Computed values

an isolated pair of neutral Ne and Kr atoms, lowest electronic state found by scalar-relativistic r2SCAN → energy of the next electron configuration found above the lowest (0.3 Å apart) 0.65 eV, energy of the next electron configuration found above the lowest (0.35 Å apart) 0.40 eV
pair of neutral Ru and W atoms in vacuum, lowest electronic state found by scalar-relativistic r2SCAN → energy of the next electron configuration found above the lowest (0.9 Å apart) 0.46 eV, energy of the next electron configuration found above the lowest (1 Å apart) 0.51 eV, energy of the next electron configuration found above the lowest (1.1 Å apart) 0.16 eV, energy of the next electron configuration found above the lowest (1.2 Å apart) 0.04 eV, energy of the next electron configuration found above the lowest (1.3 Å apart) 0.19 eV, energy of the next electron configuration found above the lowest (1.4 Å apart) 0.60 eV
pair of neutral Mg and Ta atoms in vacuum, lowest electronic state found by scalar-relativistic r2SCAN → energy of the next electron configuration found above the lowest (0.9 Å apart) 0.02 eV, energy of the next electron configuration found above the lowest (1 Å apart) 0.53 eV, energy of the next electron configuration found above the lowest (1.1 Å apart) 0.20 eV, energy of the next electron configuration found above the lowest (1.2 Å apart) 0.23 eV, energy of the next electron configuration found above the lowest (1.3 Å apart) 0.01 eV, energy of the next electron configuration found above the lowest (1.4 Å apart) 0.10 eV
pair of neutral Xe and Hf atoms in vacuum, lowest electronic state found by scalar-relativistic r2SCAN → energy of the next electron configuration found above the lowest (0.45 Å apart) 0.86 eV, energy of the next electron configuration found above the lowest (0.5 Å apart) 0.49 eV, energy of the next electron configuration found above the lowest (0.6 Å apart) 0.76 eV, energy of the next electron configuration found above the lowest (1.2 Å apart) 0.79 eV, energy of the next electron configuration found above the lowest (1.3 Å apart) 0.38 eV, energy of the next electron configuration found above the lowest (1.4 Å apart) 0.02 eV
pair of neutral Li and Ga atoms in vacuum, lowest electronic state found by scalar-relativistic r2SCAN → energy of the next electron configuration found above the lowest (0.07 Å apart) 0.94 eV, energy of the next electron configuration found above the lowest (0.1 Å apart) 0.86 eV, energy of the next electron configuration found above the lowest (0.125 Å apart) 0.99 eV, energy of the next electron configuration found above the lowest (1.5 Å apart) 0.99 eV, energy of the next electron configuration found above the lowest (1.6 Å apart) 0.70 eV, energy of the next electron configuration found above the lowest (1.8 Å apart) 0.18 eV
pair of neutral Mg and P atoms in vacuum, lowest electronic state found by scalar-relativistic r2SCAN → energy of the next electron configuration found above the lowest (0.4 Å apart) 0.03 eV, energy of the next electron configuration found above the lowest (0.45 Å apart) 0.29 eV, energy of the next electron configuration found above the lowest (1.4 Å apart) 0.61 eV, energy of the next electron configuration found above the lowest (1.5 Å apart) 0.13 eV, energy of the next electron configuration found above the lowest (1.6 Å apart) 0.31 eV, energy of the next electron configuration found above the lowest (2 Å apart) 0.51 eV
an isolated pair of neutral Y and Lu atoms, lowest electronic state found by scalar-relativistic r2SCAN → energy of the next electron configuration found above the lowest (2.6 Å apart) 0.23 eV
an isolated pair of neutral Cs and Ta atoms, lowest electronic state found by scalar-relativistic r2SCAN → energy of the next electron configuration found above the lowest (1.8 Å apart) 0.89 eV, energy of the next electron configuration found above the lowest (2 Å apart) 0.32 eV, energy of the next electron configuration found above the lowest (2.2 Å apart) 0.10 eV, energy of the next electron configuration found above the lowest (2.4 Å apart) 0.13 eV, energy of the next electron configuration found above the lowest (2.6 Å apart) 0.03 eV, energy of the next electron configuration found above the lowest (2.8 Å apart) 0.20 eV